First-principles data

ωB97M-V//r2SCAN+rVV10 gives dicobalt hexacarbonyl tert-butylacetylene adsorbed on bare β-Si3N4(0001) (coverage 0.67 per nm², reacted: split into Co2C12H9O6 (on N and Si) and H (on N), 1 C-H bond opened) (remark: not checked against measurements; the surface is metastable, as it has a lower form; other products may be lower) a reactive adsorption energy E_ads vs. gas-phase adsorbate (more negative = stronger binding) of -7.28 eV.